Formula  Space group  System  Theory  Remark  Result
loss of one H atom from adsorbed CH3N(CH2)CH2C(CH2)O to the Cu(111) surface, leaving CH2N(CH2)CH2C(CH2)O* and H*  -  -  optB88-vdW//rev-vdW-DF2  the same calculation in rev-vdW-DF2 missed its lab check  E_TS − E_IS, with the adsorbed reactant as initial state 0.96 eV
titanium silicide TiSi2  Fddd  boron trapped by the titanium vacancy, B coordinated by 4 Si and 2 Ti  DFT-r2SCAN  -  energy quantum of the softest of the three localised boron vibrations with the host held fixed 60 meV; intermediate ħω of the three localized B modes in a rigid host lattice 69 meV; highest B vibrational frequency ħω in the rigid-lattice approximation 82 meV
dissociation step Br2* → 2Br* on the Si-terminated t-WSi2(112) surface  -  -  harmonic transition-state theory on optB88-vdW//rev-vdW-DF2  the same calculation in rev-vdW-DF2 missed its lab check on barriers; no saddle, as the path falls straight to the products; a reactant or product has no intact minimum  300 °C reverse rate constant per site at unit coverages, log10(k/s⁻¹) -2.3
an isolated pair of neutral Cu and Lu atoms  -  lowest electronic state found, spin-unrestricted  scalar-relativistic LDA  unlike r2SCAN's  number of spin-up minus spin-down electrons with the atoms 0.35 Å apart 0.00; number of spin-up minus spin-down electrons with the atoms 1.8 Å apart 0.00
pair of neutral Mg and Te atoms in vacuum  -  lowest electronic state found, head-on collision, vs. center-of-mass energy  scalar-relativistic MP2  not checked against measurements  minimum internuclear distance at a collision energy of 1000 eV 0.531 Å
gaseous 1-dimethylamino-2-methyl-2-propanol (Hdmamp)  -  C atom (bonded to 3 H and C; one of 2 alike), isolated-molecule calculation  RPBE ΔSCF on r2SCAN+rVV10 geometries  -  C 1s core-electron binding energy (CEBE) relative to vacuum after calibration to a single measured line 290.27 eV; E_B(C 1s) − E_B(C 1s of C bonded to 4 H in gas-phase CH4) -0.57 eV
defect complex of an oxygen vacancy and an added hydrogen atom near the a-Al2O3/a-InGaZnO4 heterointerface  -  a-InGaZnO4 side of interface 2, d = 6.6 Å  TASK  one site in one model; shallow levels aren't counted; the passivant doesn't stay bonded at the defect; includes a wider rearrangement of the stack  stable charge state at the a-InGaZnO4 VBM 3 e; q at E_F = E_CBM of amorphous InGaZnO4 1 e
perovskite SrTiO3 with 4 Sr replaced by Ca in a supercell of 8 formula units  -  single SQS, (001) film under -1% biaxial strain, space group Pm, pseudocubic axes a ≤ b  DFT-PBEsol  not checked against measurements; the perovskite cell's tilts and polarity may come from its cation order; for one orientation of the dopants  mean metal–anion–metal bridging angle between octahedra 160.5 degrees; largest deviation of α, β or γ from 90° 0.1 degrees